DFT results

Within r2SCAN with spin–orbit coupling, electrons in Bi2WO6 in Pca21 is found to have a S at carrier concentration 1e+18 cm⁻³ and T = 600 K of -625 μV/K, a S at carrier concentration 1e+19 cm⁻³ and T = 600 K of -427 μV/K, a S at carrier concentration 1e+20 cm⁻³ and T = 600 K of -233 μV/K and a S at carrier concentration 1e+21 cm⁻³ and T = 600 K of -70 μV/K. Conduction electrons in KBN2H6 in P21 was studied in r2SCAN with spin–orbit coupling, where its S at carrier concentration 1e+18 cm⁻³ and T = 900 K equals -734 μV/K, its S at carrier concentration 1e+19 cm⁻³ and T = 900 K equals -536 μV/K, its S at carrier concentration 1e+20 cm⁻³ and T = 900 K equals -339 μV/K and its S at carrier concentration 1e+21 cm⁻³ and T = 900 K equals -151 μV/K. Conduction electrons in dipotassium rhodizonate (KC3O3) was studied in HSE06 with spin–orbit coupling, where its S at carrier concentration 1e+18 cm⁻³ and T = 300 K equals -693 μV/K, its S at carrier concentration 1e+19 cm⁻³ and T = 300 K equals -495 μV/K, its S at carrier concentration 1e+20 cm⁻³ and T = 300 K equals -300 μV/K and its S at carrier concentration 1e+21 cm⁻³ and T = 300 K equals -120 μV/K. Within r2SCAN with spin–orbit coupling, conduction electrons in Sn2SeS3 in Pm is found to have a S at carrier concentration 1e+18 cm⁻³ and T = 300 K of -548 μV/K, a S at carrier concentration 1e+19 cm⁻³ and T = 300 K of -352 μV/K, a S at carrier concentration 1e+20 cm⁻³ and T = 300 K of -169 μV/K and a S at carrier concentration 1e+21 cm⁻³ and T = 300 K of -49 μV/K.